Calculated properties

the aqueous cleavage of the Si-N bond of Si(OH)2-NH in the ring Si(OH)2NH(SiH2NH)2 (a cluster model of silicon nitride) by H3PO4, 3 further explicit waters, etchant at 1 mol/L, associative path
functional: B3LYP-D4/C-PCM
remark: this method missed its lab check; ωB97M-V's Si-N barriers are far below those from measured etch rates
Gibbs free energy at 25 °C of the upper point relative to the lower point (points taken from the ωB97M-V barrier): 29.8 kJ/mol

Sn-O hydrolysis step in acidic wet etching of SnO2 (modeled by the Sn(OH)2F-OSn(OH)3 cluster) with aqueous H3O⁺, 3 further explicit waters, etchant at 1 mol/L, hydrolysis
functional: B3LYP-D4/C-PCM
remark: this method missed its lab check; the metal has fewer neighbors than in many solids, so may react far more easily than its film; the metal may hold too few waters; ωB97M-V's barriers on metals are below measured ones; forms with a further bridge, which can be much lower, were left out
Gibbs free energy at 25 °C of the upper point relative to the lower point (points taken from the ωB97M-V barrier): 42.9 kJ/mol